Simulation summary

a-InGaZnO (In:Ga:Zn = 1:1:4), O atom (bonded to 2 Ga and 2 Zn; to 2 Ga and 1 Zn without the defect; 3.27 Å from the defect) at an O vacancy (charge 0; the missing O was bonded to 2 Ga and 2 Zn; nearest metals Ga at 1.5 Å, Ga at 1.6 Å, Zn at 2.5 Å, Zn at 2.8 Å and Zn at 3.3 Å) by LAK on r²SCAN geometries (remark: such values missed their lab check; a learned potential made the glass; includes a lasting rearrangement of the glass) => oxygen-17 quadrupolar coupling C_Q 3.81 MHz
Ga2O3 (amorphous), one Kr atom by rev-vdW-DF2 on r²SCAN+rVV10 geometries (remark: not checked against measurements; a learned potential made the glass; in some cells a lower path may be missing, or the barrier is only a lower bound for its path) => 5-cell median of the bottleneck energy on the easiest permeation path through the glass, relative to the permeant in vacuum 4.79 eV, median diffusion activation energy E_D (5 cells, maximum along the most favourable pathway through the glass, measured from the most stable site) 3.66 eV
rhombohedral molybdenum disulphide, Au atom occupying a Mo lattice site by r²SCAN+rVV10 (remark: this charge state isn't settled) => QTAIM charge of the Au atom with the defect in the +1 charge state 0.31 e, QTAIM charge of the Au atom with the defect in the 0 charge state 0.31 e, QTAIM charge of the Au atom with the defect in the -1 charge state 0.31 e
gaseous Fe(CO)3(PF3)⁺, doublet, cation of: tricarbonyl(trifluorophosphine)iron by ωB97X-D3(BJ) (remark: a ground state's spin is unsure) => charge on the Fe atom from Hirshfeld population analysis (HPA) 0.13 e, q_Hirshfeld per CO ligand 0.17 e, Hirshfeld charge on coordinated phosphorus trifluoride 0.34 e, net Hirshfeld spin population at the Fe site 1.07, Hirshfeld spin population ρ_s of each carbonyl -0.02, Hirshfeld spin density on the trifluorophosphine ligand -0.01
Al(CH3) adsorbed on Al/Rh-terminated RhAl(110) precovered with 8.9 C per nm², 1.01 nm² cell by r²SCAN+rVV10//rev-vdW-DF2 (remark: the same calculation in rev-vdW-DF2 missed its lab check on clean surfaces; the surface itself rearranges; the layer rearranges into a lower form than its reference; may include a further rebuilding of the surface; the layer is metastable) => formation energy w.r.t. Al(s) + CH4(g) + H2(g) -1.85 eV, adsorption energy penalty vs. the clean surface (positive = weaker binding) -0.84 eV
gas-phase insertion SiH(N(CH3)2)3 + GeH2 → CH3N(CH3)Si(GeH3)(N(CH3)2)N(CH3)CH3 by ωB97X-D3(BJ) => singlet TS entropy relative to isolated reactants (T = 298 K, p = 1 bar) -173.8 J/(mol K), ZPE(TS) − ΣZPE(isolated reactants) for the singlet path 11.3 kJ/mol
corundum (aluminum oxide), Ga–O defect pair (Ga(Al)–O(i)), charge -1, spin 1/2, about C1 symmetry, nucleus: O with 3 Al at 1.85 to 1.98 Å and 1 O at 1.86 Å, part of the defect and with the most spin by hybrid DFT (HSE06) (remark: this charge is never the stable one) => site-projected net spin of p character (PAW sphere) 0.431 electrons
diamond cubic silicon (space group Fd-3m, #227), Ru at an interstitial site, spin state with total moment 1 μB for defect charge +1 and 2 μB for defect charge 0 by DD-r²SCAN => transition level ε(+/0) measured from the VBM 0.07 eV, transition level ε(+/0) measured down from the CBM 1.08 eV [experiment: Si (Fd-3m): defect level above the valence band 0.26 eV (single crystal, for Ru, donor, interstitial, DLTS)]
hexagonal CdS (cadmium sulphide) (space group P63mc, #186), B4 structure, tensile axis ∥ [2-1-10], uniaxial stress state by DFT (r2SCAN) => transverse strain along [0001] at 15% tensile strain -4.6 %, transverse strain along [0001] at 15.6% tensile strain -4.8 %, transverse strain along [0001] at 16.2% tensile strain -5.0 %, transverse strain along [0001] at 17.5% tensile strain -5.5 %, transverse strain along [0001] at 19.1% tensile strain -6.1 %, transverse strain along [0001] at 19.5% tensile strain -6.3 %
a 3-atom Ti cluster on Mo(110), with half a layer of O in threefold hollows (2×1), lowest form found, including any reaction with the surface by DFT (PBEsol) (remark: the same calculation in r2SCAN+rVV10 missed its lab check; it reacts with the surface, and a lower structure may well be missing) => E_b/n relative to isolated adatoms (positive = attractive) 0.89 eV, per-atom energy with the bulk metal as zero -0.97 eV, E_bind per atom, free-atom reference (positive = stable) 6.79 eV
5-atom Sn nanocluster on W(110) with O occupying threefold hollows in a (2×1) superstructure at 50% of a monolayer, most stable configuration found, no reaction with the surface by DFT (PBEsol) (remark: the same calculation in r2SCAN+rVV10 missed its lab check; the program warned about an electronic state; the flat form isn't level) => E_bind per atom, free-atom reference (positive = stable) 3.67 eV
Cp adsorbed on Si-terminated HfSi(210) (axes b < c < a) by rev-vdW-DF2 => q_ads (Bader) -0.52 e, work-function difference between the surface with and without the adsorbate, one adsorbate per 1.07 nm² -0.26 eV, highest adsorbate normal-mode frequency (harmonic approximation) 3154 cm^-1